Computed values

- Ta4CoIr3Ge4 (R3m, rhombohedral): GGA-PBEsol atomic volume 17.8 Å³ per atom
- Hf3Co (Cmcm): r2SCAN+rVV10 density of states within about 0.4 eV of the Fermi energy 1.102 states/eV per atom
- C40 titanium disilicide (0001) surface, slab thickness = 10.9 Å: HSE calculated band gap 0.00 eV [measured: bulk TiSi2 (face-centred orthorhombic, Fddd): band gap 0 eV (a metal, no gap)]
- BaPdCuSb2 (P4/nmm, tetragonal): GGA-PBEsol atomic volume 23.3 Å³ per atom